Simulation summary

We ran WC on 2H-Ag (+1.5% shear, axes [11-20] and [0001]) and found that its density of states within about 0.2 eV of the Fermi level is 0.284 states/eV per atom and its mean Fermi velocity is 13.31 10⁵ m/s.